Calculated properties

crystal; symmetry; functional; n-type DOS effective mass [m_e]; CB effective density of states at room temperature [cm^-3]; energy difference between the first and second conduction bands [eV]; effective hole mass [m_e]; density of states effective mass of holes [m_e]; effective DOS N_v (T = 300 K) [cm^-3]
Ta2Bi4O11; P-1; r2SCAN; 4.4; 2.3e+20; 0.01; 5.1; 7.8; 5.5e+20